MgZnSi2P4 (I-4) / DFT (r2SCAN) / CBM effective mass: 0.34 m0
BaLuIn2 (P4/mmm) / DFT-PBEsol / lowest optical phonon frequency at Γ (imaginary shown as negative): 66.00 1/cm
ZrCdCu (P-6m2) / hybrid DFT (HSE06) / theoretical bandgap energy: 0.00 eV
hafnium titanium selenide (Hf2TiSe6) (C2/m) / HSE06+D3(BJ) / average volume per atom: 23.4 Å³ per atom